First-principles data

## Mg₃In₃Ga₂ intermetallic [C2/m, monoclinic]
r²SCAN results
⟨q_Bader⟩(Mg): 1.43 e
⟨q_Bader⟩(In): -0.99 e
⟨q_Bader⟩(Ga): -0.66 e

## Rb₂KPuF₆ (rubidium potassium plutonium fluoride) [P2₁/c, monoclinic]
r2SCAN+U results
⟨q_Bader⟩(Rb): 0.91 e
⟨q_Bader⟩(K): 0.89 e
⟨q_Bader⟩(Pu): 2.27 e
⟨q_Bader⟩(F): -0.83 e

## HfTi₄Mn₅ intermetallic [P4/mmm, tetragonal]
r²SCAN results
shortest Ti–Mn distance: 2.61 angstrom
shortest Hf–Mn distance: 2.89 angstrom

## SrCaSe₂ (strontium calcium selenide) [P4/nmm, tetragonal]
r2SCAN+SOC results
spin-orbit splitting energy Δ0 of the valence band: 0.40 eV
SOC-induced valence-band spin splitting: 0.00 meV
linear-in-k valence-band spin-splitting parameter: 0.00 eV Å
energy separation of the spin-split conduction bands: 0.00 meV
SOC-induced spin-splitting parameter α (conduction band): 0.00 eV Å

## SrLaGa₃ intermetallic [Cmcm, orthorhombic]
r²SCAN results
bare intraband plasma frequency ħω_p: 2.68 eV
minimum Drude plasma frequency over polarization directions: 1.20 eV
energy of the lowest-lying plasmon: 12.25 eV
solar absorptance αs (opaque): 51 %
T_lum (film thickness 10 nm): 28 %
bandwidth of hyperbolic dispersion: 0.00 eV

## CaYNi2 [Amm2]
r²SCAN results
shortest Ni–Ni bond length: 2.35 angstrom
shortest Y–Ni distance: 2.82 angstrom
shortest Ca–Ni distance: 2.97 angstrom

## Tl₂CuAuCl₆ (thallium copper gold chloride) [I4/mmm, tetragonal]
r2SCAN+rVV10 shifted to the HSE06 gap results
refractive index perpendicular to the c axis at 589 nm: 0.80
index of refraction along c at a wavelength of 589 nm: 2.57

## Ba₂CaUS₆ (barium calcium uranium sulfide) [P2₁/c, monoclinic]
r2SCAN+rVV10 results
hull distance: 0.0 meV per atom
cohesive energy of the solid: 5.19 eV per atom
D_calc: 4.55 g/cm^3
SOC-corrected formation energy: -2.094 eV per atom

## Zr₈Cu₃Ag intermetallic [P4/mmm, tetragonal]
r²SCAN results
theoretical energy band gap: 0.00 eV

## Sr3Al4Ge2 [P-62m]
r²SCAN results
bare intraband plasma frequency ħω_p: 3.49 eV
minimum Drude plasma frequency over polarization directions: 3.00 eV
energy of the lowest-lying plasmon: 13.34 eV
solar absorptance αs (opaque): 40 %
T_lum (film thickness 10 nm): 20 %
bandwidth of hyperbolic dispersion: 0.00 eV

## K3Ca2SbO6 [C2/m]
r²SCAN results
EFG Vzz (Ca): 3.92 ×10²¹ V/m²
Ca-site field-gradient asymmetry parameter: 0.02
abs(CQ) for Ca: 3.86 MHz
highest nuclear quadrupole resonance frequency of calcium: 0.828 MHz
EFG Vzz (Sb): 1.93 ×10²¹ V/m²
Sb-site field-gradient asymmetry parameter: 0.10

## Y₃Au₄Al₄ intermetallic [Immm, orthorhombic]
r²SCAN results
theoretical band gap with SOC: 0.00 eV